DFT results

Within HSEsol, the (110) surface of CsK4H5 (space group C2/m) (11.5 Å film) is found to have an E_vac − E_VBM of 3.90 eV.